DFT results

formula & symmetry & method & compression modulus [GPa] \\
\hline
MoN$_6$Ti$_4$Zr & No. 156 & PET-OMAD-S (machine-learned potential) & 266 \\